a free-standing (-111) film of 6 cation layers cut from monoclinic (P21/c) HfO2, bare, doped with 2 Al for Hf and 1 O vacancy per 44 Å² cell, dopants in the second cation layer | r2SCAN+rVV10 (remark: not checked against measurements; the k-mesh can miss a band edge) | ionization energy of the surface near the dopants: 6.56 eV | ionization energy at the surface far from the dopants: 6.84 eV | EA (surface nearest the dopants): 2.26 eV | surface electron affinity on the side of the slab furthest from the dopant atoms: 2.54 eV | theoretical band-gap energy (counting any surface states): 4.30 eV
Ga + Xe system (two neutral atoms in free space), lowest electronic state found, classical scattering, repulsive part of the potential, Ga projectile on a stationary Xe target, lab-frame energy | scalar-relativistic r2SCAN (remark: not checked against measurements) | −(1/N)(dE/dx)_n at E = 153 eV: 338 eV Å² | −(1/N)(dE/dx)_n at E = 459 eV: 624 eV Å² | −(1/N)(dE/dx)_n at E = 1531 eV: 1160 eV Å² | −(1/N)(dE/dx)_n at E = 4593 eV: 1820 eV Å²
8-cation-layer rutile (P42/mnm) SnO2(100) slab in vacuum, zero adsorbate coverage | r2SCAN+rVV10 (remark: this method missed its lab check) | percentage change from bulk in the separation of cation layers 1 and 2 (labelled from the surface inwards, mean of upper and lower faces): 1.3 % | percentage change from bulk in the separation of cation layers 2 and 3 (labelled from the surface inwards, mean of upper and lower faces): 0.1 % | percentage change from bulk in the separation of cation layers 3 and 4 (labelled from the surface inwards, mean of upper and lower faces): 0.2 % | percentage change from bulk in the separation of cation layers 4 and 5 (labelled from the surface inwards, mean of upper and lower faces): 0.2 %
gaseous Mo(NtBu)2Br⁻, singlet, anion of: bromobis(tert-butylimido)molybdenum | ωB97X-D3(BJ) | central atom–ligand distance d(Mo–N): 1.741 Å | r(Mo-Br): 2.525 Å | smallest Br–Mo–N bond angle: 123 deg | largest angle subtended at Mo by Br and N: 124 deg | angle between two Mo–N bonds: 113 deg
SiO2 in a low-density amorphous state, one Xe atom, at the transition state in the bottleneck of one simulation cell, within a ring of 9 Si and 9 O, centered 2.69 Å from the nearest atom of the unperturbed glass, shortest contact Xe···O 3.06 Å | r2SCAN+rVV10 (remark: the glass is a bond-switching model; the top is approximate, as no saddle converged) | QTAIM charge of Xe: 0.05 e | maximum displacement magnitude among the glass matrix atoms: 0.38 Å | glass deformation energy E_def: 0.21 eV
dissociative attachment process e + Co(O)H2 → O⁻ + CoH2 in the gas phase | r2SCAN-D4//ωB97X-D3(BJ) (remark: not checked against measurements; the double hybrid and the other functionals disagree; a species has a lower, rearranged form; the neutral has a lower form) | thermochemical reaction threshold ΔE(0 K): 2.51 eV
2H-MoSe2 in P63/mmc, No. 194, molybdenum-site aluminum, μ_i = μ_i(pure element) for every species | r2SCAN+rVV10 with HSE06 band edges (remark: not checked against measurements) | formation energy with the Fermi level at midgap: 2.50 eV | most stable charge state with the Fermi level at midgap: -1 e
gaseous IrH(chd), name: (1,3-cyclohexadiene)hydridoiridium | ωB97M-V//ωB97X-D3(BJ) | energy change of the cation on relaxation from the neutral geometry: -0.29 eV | negative-ion energy change on relaxing from the neutral's geometry: -0.17 eV
H-covered Si(110) surface, apart from the reacting sites, reaction SiH3Cl(g) → SiH3* + Cl* (dissociative adsorption) at two top atoms that surface each other across a trough (bare Si and bare Si), lateral cell area of 1.25 nm² | r2SCAN+rVV10 | Si-Si bond length of the newly formed bond in the product: 2.36 Å | formed Cl-Si bond length in the final state (FS): 2.09 Å
unsupported (001) nanosheet comprising 4 cationic layers of orthorhombic Pca21-Hf0.5Zr0.5O2, slab with 2 H2O taken up per side in a 26 Å² cell, c as the polar axis, Hf planes alternating with Zr planes, positive/negative faces defined as cut | one-shot HSE06 on r2SCAN+rVV10 orbitals and geometries (remark: the same calculation in r2SCAN+rVV10 missed its lab check; the film left that phase as it relaxed, and what it became depends on the search; rough, as the bare film leaves this phase) | mean H2O uptake energy per molecule, relative to the adsorbate-free film (negative if downhill): -1.221 eV
single adatom of Mo on the Cu(111) substrate capped with one pseudomorphic Zn layer | PBEsol (remark: not checked against measurements; functionals disagree on its spin; the added element's arrangement is assumed) | minimum activation energy for surface diffusion by hopping: 0.438 eV
amorphous Si3N4 with 4.3 NH2 and 4.3 NH per nm², reaction N-H* + SiMe3(NEt2) → N-SiMe3* + HNEt2 (SiMe3(NEt2) = (diethylamino)trimethylsilane), 1.16 nm² cell | HSE06-D3(BJ)//r2SCAN+rVV10 (remark: r2SCAN+rVV10 missed its lab check on barriers; its edge-sharing tetrahedra may be unusually reactive; one patch of a glass that a learned potential made; the slab has a lower form) | E_a from the adsorbed state: 1.47 eV | E_TS relative to the separated reactants: 0.59 eV